DFT results

Task: estimate the r²SCAN+rVV10 result for RbKGeTeSe2 (C2/m, No. 12).
Answer: number of electrons in occupied 4p states per Rb atom 6.0, rubidium 4p band centre (filled states only, valence band top at zero) -10.90 eV, number of electrons in occupied 3p states per K atom 6.0, potassium 3p band centre (filled states only, valence band top at zero) -13.88 eV, number of electrons in occupied 4s states per Ge atom 1.3 and germanium 4s band centre (filled states only, valence band top at zero) -9.50 eV

Task: estimate the r2SCAN meta-GGA result for Zr4CoNiP2 (Pm, No. 6).
Answer: d ln μ/d ln V of the magnetic moment μ 5.60 and bulk modulus −V(∂P/∂V) 154 GPa

Q: What does r2SCAN meta-GGA give for Li2NiMn2TiO8 (C2/m, No. 12)?
A: The mean local plus induced spin moment per Ni atom is 1.93 Bohr magnetons and the mean local plus induced spin moment per Mn atom is 2.96 Bohr magnetons.

Task: estimate the r2SCAN meta-GGA result for RbCu2CrS4 (Ama2).
Answer: Cu 3d partial density of states at the Fermi level per eV per Cu atom 0.20, Cr 3d partial density of states at the Fermi level per eV per Cr atom 1.01 and S 3p partial density of states at the Fermi level per eV per S atom 0.24

Q: What does r2SCAN meta-GGA give for RhPdCuZn (F-43m, No. 216)?
A: The volume-normalised absorption cross-section of a small spherical particle in water over 400–700 nm is 16 μm²/μm³ and the volume-normalised absorption cross-section of a small spherical particle in water over 700–1350 nm is 5.5 μm²/μm³.

Q: What does r2SCAN meta-GGA give for Eu2PtN2 (I4/mmm, No. 139)?
A: The site-projected magnetic moment of Eu is 6.28 Bohr magnetons, the site-projected magnetic moment of Pt is -0.29 Bohr magnetons and the site-projected magnetic moment of N is -0.36 Bohr magnetons.

Task: estimate the r²SCAN+U+rVV10 result for Cs3AgCu2Cl8 (C2/m, No. 12).
Answer: shortest Cu–Cl distance 2.17 angstrom, shortest Ag–Cl distance 2.62 angstrom and shortest Cs–Cl distance 3.33 angstrom

Q: What does r2SCAN meta-GGA give for Ba2PtIn7 (P-4m2, No. 115)?
A: The D(E_F) is 0.44 per eV per atom.

Task: estimate the r2SCAN meta-GGA result for MoPd2Au2 (P-3m1, No. 164).
Answer: Fermi-level density of states g(E_F) in the presence of SOC 0.85 per eV per atom

Task: estimate the r2SCAN meta-GGA result for La2RhPtSi4 (Amm2, No. 38).
Answer: V/N 19 Å3/atom

Q: What does r2SCAN meta-GGA give for titanium monoantimonide (P6_3/mmc, No. 194)?
A: The Fermi-level density of states g(E_F) in the presence of SOC is 0.49 per eV per atom.

Q: What does r2SCAN meta-GGA give for Ti3Pd2In2 (R-3m)?
A: The In NQCC (absolute value) is 200 MHz and the highest In NQR frequency is 33.4 MHz.

Task: estimate the r2SCAN meta-GGA result for V2NiPt3 (Cmmm, No. 65).
Answer: Ni NQCC (absolute value) 7.40 MHz and highest Ni NQR frequency 3.90 MHz

Task: estimate the r2SCAN meta-GGA result for PbP2O6 (P2_1/c, No. 14).
Answer: number of electrons in occupied 2p states per O atom 5.0 and oxygen 2p band centre (filled states only, valence band top at zero) -3.13 eV

Q: What does r²SCAN+U give for V4O5(PO4)2 (P1)?
A: The C44 is 70.0 GPa, the C55 is 80.5 GPa, the C66 is 84.5 GPa, the C14 is -13.2 GPa, the C15 is 21.6 GPa and the C16 is -2.6 GPa.

Task: estimate the r2SCAN meta-GGA result for YAg3Ga (Pmmn, No. 59).
Answer: R at λ = 450 nm 55 %, R at λ = 550 nm 50 %, R at λ = 633 nm 49 % and R at λ = 650 nm 51 %

Task: estimate the r2SCAN meta-GGA result for Sc8CoSn2 (Immm).
Answer: magnetisation μ_0M 0.19 T and spin polarization at E_F 3 %

Task: estimate the r2SCAN meta-GGA result for MnPdAs2 (Pmn2_1, No. 31).
Answer: Mn 3d partial density of states at the Fermi level per eV per Mn atom 0.38, Pd 4d partial density of states at the Fermi level per eV per Pd atom 0.34, As 4s partial density of states at the Fermi level per eV per As atom 0.049 and As 4p partial density of states at the Fermi level per eV per As atom 0.43

Task: estimate the r2SCAN meta-GGA result for Y6P2TeS3 (C2/m, No. 12).
Answer: D(E_F) 0.31 per eV per atom

Task: estimate the r2SCAN meta-GGA result for Mg6Pd5Sb (Immm).
Answer: ε_1 at 633 nm -12 and imaginary permittivity ε″ at 633 nm 16

Task: estimate the r2SCAN meta-GGA result for Pd6Sn2Sb (P-62m, No. 189).
Answer: width of the hyperbolic region 0.00 eV and interband ε_2 averaged over 800–2500 nm 37

Q: What does r2SCAN meta-GGA give for NaGa4 (I4/mmm, No. 139)?
A: The D(E_F) is 0.18 per eV per atom.

Q: What does r2SCAN meta-GGA give for Ba5Ga2Sb (I4/mcm, No. 140) (remark: metallic, and in good metals electrons carry most of the heat)?
A: The bulk-to-shear modulus ratio is 1.70, the speed of longitudinal sound waves is 2.94 km/s, the S-wave velocity V_S is 1.69 km/s, the mean sound velocity v_m is 1.87 km/s, the characteristic Debye temperature Θ is 162 K and the minimum phonon thermal conductivity is 0.30 W/m·K.

Q: What does r2SCAN meta-GGA give for Ba2Rh4Ge5 (Cmcm)?
A: The intraband plasma frequency is 0.97 eV, the rms Fermi velocity ⟨v_F²⟩^(1/2) is 1.84 ×10⁵ m/s, the ρ·λ is 115 ×10⁻¹⁶ Ω m², the smallest intraband plasma frequency is 0.88 eV, the largest principal plasma frequency is 1.09 eV and the resistivity × MFP along the best axis is 96.4 ×10⁻¹⁶ Ω m².